Crystal  Space group  Case  Method  Result
cubic YOF  F-43m, No. 216  -  r2SCAN+U, at the ground state's structure  estimated depth of Ce³⁺'s 5d level below the conduction band 1.01 eV
ZnV2Si21O48  C2, No. 5  -  r2SCAN+rVV10  formation energy -2.94 eV per atom
Na2Li2ZnTeO6  Fddd, No. 70  (001)-oriented surface  r²SCAN  surface energy 0.44 J/m²
LuYO2(O2)  Cm, No. 8  -  an optimally tuned hybrid with spin-orbit coupling  calculated band gap 7.11 eV
intermetallic Ni3Pt5  Im-3m, No. 229  -  r²SCAN  magnetic moment 0.58 μB per atom
Sc2Hf3  Cmcm  -  r²SCAN  shear modulus 51 GPa; Young's modulus 127 GPa
Ti4V2Ga2Ge4C3  C2/c, No. 15  (001)-oriented surface  GGA-PBEsol  surface energy 1.47 J/m²
Ag7Hg4AlSn3TcTe8Se8  P1, No. 1  -  r2SCAN+rVV10  largest atomic moment 3.16 μB; magnetisation 0.00 T; lead of parallel spins over the best other order -25 meV per magnetic atom